Computed values

Mg diffusion along the coincidence interface of Cu(111) with Al-terminated α-Al2O3(0001) (matched at 13:4 surface cells, rotated by 13.9°, Al2O3 strained by -4.2% and -4.2%) was studied in RPBE (remark: the same calculation in r2SCAN missed its lab check; an idealized interface; metastable, as the host can rebuild around the defect; the cell's two interfaces act on each other across the thin layer), where its activation energy for migration of the Mg–vacancy pair on Cu sites along [-101] equals 1.46 eV, its activation energy for migration of the Mg–vacancy pair on Cu sites along [1-21] equals 1.46 eV, its Mg interstitial/interstitialcy migration energy, [-101] direction equals 1.17 eV and its Mg interstitial/interstitialcy migration energy, [1-21] direction equals 1.17 eV.

Mg diffusion along the Σ5 (210)[001] symmetric tilt grain boundary in fcc Cu was studied in PBEsol (remark: the same calculation in r2SCAN missed its lab check), where its activation energy for migration of the Mg–vacancy pair on Cu sites along [001] equals 1.39 eV, its activation energy for migration of the Mg–vacancy pair on Cu sites along [1-20] equals 1.39 eV and its Mg interstitial/interstitialcy migration energy, [001] direction equals 1.43 eV.